Computed values

HISS predicts that Sn on Si's site near the interface of Si4O5N2 on Si(001) (1.2 Å into the amorphous Si4O5N2 from interface 2, at a site bonded to 1 N + 3 O) (remark: one site in one model; a metastable level in HSE06; includes a wider rearrangement of the stack; the same calculation in HSE06 missed its lab check) has a (-1/-2) charge transition level above the Si VBM of 1.10 eV. r²SCAN predicts that interstitial hydrogen near the HfSiO₄/Si(001) heterointerface (amorphous HfSiO₄ against the lower Si(001) face, interface 2, 0.2 Å into the HfSiO₄, with 1 O bond(s) at charge +1 and 1 Si bond(s) at charge -1) (remark: one site in one model; the same calculation in HSE06 missed its lab check) has a (0/-1) charge transition level above the Si VBM of 0.48 eV. r²SCAN predicts that an O vacancy with added F near the interface of SiO2 on Si(001) (model 2) (0.8 Å into the Si from interface 1) (remark: one site in one model; a metastable level in HSE06; the passivant doesn't stay bonded at the defect; the same calculation in HSE06 missed its lab check) has a (+1/0) charge transition level above the Si VBM of 0.45 eV and a (0/-1) charge transition level above the Si VBM of 0.47 eV.